Calculated properties

crystal & case & method & remark & result \\
\hline
NbOI$_2$-type phase of monolayer NbOI$_2$ & relaxed from an initially polar configuration at a biaxial strain of +4% & DFT (LDA) & not checked against measurements & VBM relative to the vacuum level above -5.380 eV; conduction band minimum relative to the top vacuum level -4.525 eV \\
parallel bilayer of CdI2-type ZnBr2 on GaSe in AbbA CaB stacking & registry given bottom first, anions in caps, strained to a shared lattice constant a & rev-vdW-DF2 with spin-orbit coupling & not checked against measurements & vacuum-aligned VBM (upper-side vacuum as zero, at 0.21 of the Γ-to-K path) -5.856 eV; contribution of layer 1 from the bottom to the valence band maximum 94 %; contribution of layer 2 from the bottom to the valence band maximum 6 %; conduction band edge at Γ with respect to the vacuum level above the slab -4.070 eV; fraction of the CBM state localized on layer 1 from the bottom 74 %; fraction of the CBM state localized on layer 2 from the bottom 26 % \\
single-layer HfSe$_2$ capped with an oppositely oriented MgBr$_2$ monolayer in the AbC AcB arrangement & registry given bottom first, anions in caps, strained to a shared lattice constant a & rev-vdW-DF2 & not checked against measurements & VBM relative to the vacuum level above -5.632 eV; conduction band minimum relative to the top vacuum level -5.017 eV \\
bilayer of GaSe-type Ga2SSe (Se-Ga-Ga-S from the bottom) on HfS2 in AbC AccA stacking & registry given bottom first, anions in caps, strained to a shared lattice constant a & rev-vdW-DF2 & not checked against measurements & VBM relative to the vacuum level above -6.284 eV; conduction band minimum relative to the top vacuum level -5.506 eV \\
an antiparallel bilayer of H-WTe2 in AbA CbC stacking & sites lettered from the bottom, anions in capitals & r2SCAN+rVV10 & not checked against measurements & K-point valence band edge referenced to the upper vacuum level -4.881 eV; contribution of layer 1 from the bottom to the valence band maximum 50 %; contribution of layer 2 from the bottom to the valence band maximum 50 %; vacuum-aligned CBM at K (top-side vacuum reference) -3.713 eV; fraction of the CBM state localized on layer 1 from the bottom 50 %; fraction of the CBM state localized on layer 2 from the bottom 50 % \\
parallel GaSe-type AlSe/SnS$_2$ heterobilayer (AlSe on top) in AbC/BccB stacking & registry given bottom first, anions in caps, strained to a shared lattice constant a & rev-vdW-DF2 with spin-orbit coupling & not checked against measurements & vacuum-aligned VBM (upper-side vacuum as zero, at 0.31 of the Γ-to-K path) -5.997 eV; contribution of layer 1 from the bottom to the valence band maximum 9 %; contribution of layer 2 from the bottom to the valence band maximum 91 %; CBM at M vs. vacuum (top surface) -5.391 eV; fraction of the CBM state localized on layer 1 from the bottom 98 %; fraction of the CBM state localized on layer 2 from the bottom 2 % \\
a parallel bilayer of MgBr2 on SnSe2 in AbC AbC stacking & sites lettered from the bottom, anions in capitals, strained to a common lattice & DFT (LDA) & not checked against measurements & VBM relative to the vacuum level above -5.931 eV; conduction band minimum relative to the top vacuum level -5.225 eV \\
parallel-stacked bilayer MoSi$_2$N$_4$ (AbBcBbA BcCaCcB) & at 4 GPa vertical pressure, sites listed from the bottom up, capitals for anions & HSE06 on r2SCAN+rVV10 geometries & not checked against measurements & VBM at Γ relative to the vacuum level above -5.525 eV; contribution of layer 1 from the bottom to the valence band maximum 95 %; contribution of layer 2 from the bottom to the valence band maximum 5 %; vacuum-aligned CBM at K (top-side vacuum reference) -3.455 eV; fraction of the CBM state localized on layer 1 from the bottom 0.00 %; fraction of the CBM state localized on layer 2 from the bottom 100 % \\